Calculations on Ag_{Ga} in rhombohedral ZnInGaO4 (space group R3m, no. 160) (ordered model, neutral) with DFT (r2SCAN) yield an on-site force constant of Ag along the softest direction of 12.9 eV/Å², an on-site force constant of Ag along the intermediate principal axis of 12.9 eV/Å² and an Ag self-force constant along the stiffest principal axis of 30.5 eV/Å².